Within r2SCAN meta-GGA, PbHoCuSe3 [Pnma] is found to have a root mean square displacement (RMSD) of Pb along the crystallographic a axis at 298 K of 0.197 Å, a root mean square displacement (RMSD) of Pb along the crystallographic b axis at 298 K of 0.179 Å, a u_rms of Pb along c at 298 K of 0.151 Å, a root mean square displacement (RMSD) of Ho along the crystallographic a axis at 298 K of 0.095 Å, a root mean square displacement (RMSD) of Ho along the crystallographic b axis at 298 K of 0.086 Å and a u_rms of Ho along c at 298 K of 0.108 Å.

Y2SeS2 [Immm] was studied in r²SCAN+rVV10, where its root mean square displacement (RMSD) of Y along the crystallographic a axis at 298 K equals 0.081 Å, its root mean square displacement (RMSD) of Y along the crystallographic b axis at 298 K equals 0.085 Å, its u_rms of Y along c at 298 K equals 0.097 Å, its root mean square displacement (RMSD) of Se along the crystallographic a axis at 298 K equals 0.080 Å, its root mean square displacement (RMSD) of Se along the crystallographic b axis at 298 K equals 0.193 Å and its u_rms of Se along c at 298 K equals 0.090 Å.

SrGaAsO [P63mc] was studied in r2SCAN meta-GGA, where its u_rms of Sr along c at 298 K equals 0.106 Å, its rms displacement of Sr perpendicular to c at 298 K equals 0.089 Å, its u_rms of Ga along c at 298 K equals 0.086 Å, its rms displacement of Ga perpendicular to c at 298 K equals 0.091 Å, its u_rms of As along c at 298 K equals 0.090 Å and its rms displacement of As perpendicular to c at 298 K equals 0.086 Å.

MgHgSi2As4 [I-4] was studied in r2SCAN meta-GGA, where its u_rms of As along c at 298 K equals 0.103 Å and its rms displacement of As perpendicular to c at 298 K equals 0.095 Å.